Computed values

the study of adsorption in HSE06 (starting from r2SCAN's structures) run on HgTi3N2 (P63/mmc), (10-10) face finished: adsorption energy of H by HSE06 = -1.06 eV, adsorption energy of OH by HSE06 = -2.211 eV, adsorption energy of H less that of OH by HSE06 = 1.15 eV
the study of adsorption in HSE06 (starting from r2SCAN's structures) run on Tm2Cu2Hg (P4/mbm), (201) surface finished: adsorption energy of H by HSE06 = -0.82 eV, adsorption energy of N by HSE06 = -1.65 eV, adsorption energy of H less that of N by HSE06 = 0.829 eV
the study of adsorption in HSE06 (starting from r2SCAN's structures) run on HfZrP (Pnnm), (100) face finished: adsorption energy of H by HSE06 = -1.347 eV
the study of adsorption in HSE06 (starting from r2SCAN+rVV10's structures) run on Rb2MoSe4 (Pnma), (001) face finished: adsorption energy of H by HSE06 = 0.47 eV
the study of adsorption in HSE06 (starting from r2SCAN's structures) run on Ga2SbP (P-4m2), (112) face finished: adsorption energy of H by HSE06 = 0.27 eV
the study of adsorption in HSE06 (starting from r2SCAN's structures) run on FeVO4-I, (01-1) face, slab: large finished: adsorption energy of H by HSE06 = -1.18 eV
the study of adsorption in HSE06 (starting from r2SCAN's structures) run on CaV3O6 (Immm), (110) surface finished: adsorption energy of H by HSE06 = 0.87 eV
the study of adsorption in HSE06 (starting from r2SCAN's structures) run on InTaO3 (C2/m), (001) surface (remark: at this coverage) finished: adsorption energy of H by HSE06 = 0.67 eV